DFT results

CaGa2Sn [Pnma] / HISS / density of states within about 0.4 eV of the Fermi level 0.172 states/eV per atom
Pd4AlGaS6 [P1] / WC / density of states within about 0.4 eV of the Fermi level 0.324 states/eV per atom
Bi$_4$S$_2$SeTe$_3$ [Imm2] / r2SCAN meta-GGA / density of states within about 0.4 eV of the Fermi level 0.404 states/eV per atom
HfTiN [P3m1], S$_{\mathrm{N}}$ defect, 1 in 9 / HSE06 hybrid DFT / density of states within about 0.4 eV of the Fermi level 0.439 states/eV per atom
ω-titanium, Sc$_{\mathrm{Ti}}$ defect (14-fold site), 1 in 36 / HSE06 hybrid DFT / density of states within about 0.4 eV of the Fermi level 0.575 states/eV per atom
Hf$_2$Co$_3$Al [P6$_3$/mmc] / DFT (PBEsol) / density of states within about 0.4 eV of the Fermi level 0.905 states/eV per atom / shear modulus (Hill average) 77.73 GPa / Young's modulus (Hill average) 204.8 GPa / elastic constant C11 345.5 GPa / elastic constant C12 90.25 GPa / elastic constant C13 121.6 GPa
HfTiW14 [Cmmm], neutral W vacancy (site 3 of 6), 32-atom cell / DFT (PBEsol) / density of states within about 0.4 eV of the Fermi level 0.567 states/eV per atom
Ta$_2$W$_3$S$_{10}$ [P1], O$_{\mathrm{S}}$ defect (site 10 of 10), 1 in 20 / HISS / density of states within about 0.4 eV of the Fermi level 0.155 states/eV per atom
Pt$_2$CoNi$_4$Al$_7$ [Pm] / BEEF-vdW / density of states within about 0.4 eV of the Fermi level 0.453 states/eV per atom / spin polarisation near the Fermi level -4.08 % / largest spin moment on one atom 0.580 μB / energy of mixing from Pt2Ni5Al7 and Pt2Co5Al7 in the P2/m structure 4.404 meV/atom
Cu$_{10}$Zn$_8$InSn [I4/mmm] / r2SCAN+D3(BJ) / density of states within about 0.4 eV of the Fermi level 0.208 states/eV per atom
Y$_2$PtGa$_8$ [P4/mmm], Va$_{\mathrm{Ga}}^{×}$ defect (site 2 of 3), 33-atom cell / HSE06 hybrid DFT / density of states within about 0.4 eV of the Fermi level 0.293 states/eV per atom
La$_2$Co$_4$Ge$_3$As [P4mm], As$_{\mathrm{i}}^{×}$ defect, 30-atom cell / r2SCAN+rVV10 / density of states within about 0.4 eV of the Fermi level 0.559 states/eV per atom / spin polarisation near the Fermi level -10.36 % / net spin moment of the cell 10.14 μB / largest spin moment on one atom 1.060 μB
V2WMoSi8 [P2/m], Hf substituting for V (site 2 of 2), 1 in 4 / r2SCAN meta-GGA / density of states within about 0.4 eV of the Fermi level 0.285 states/eV per atom
WC-type ZrSe, O$_{\mathrm{i}}^{×}$ defect, 54-atom cell / DFT-LDA / density of states within about 0.4 eV of the Fermi level 0.210 states/eV per atom
YNb2Al4 [I4/mmm], Ta substituting for Nb, 1 in 8 / OFR2 / density of states within about 0.4 eV of the Fermi level 0.581 states/eV per atom
TiNb$_3$C$_3$ [R3m] / DFT-LDA / density of states within about 0.4 eV of the Fermi level 0.482 states/eV per atom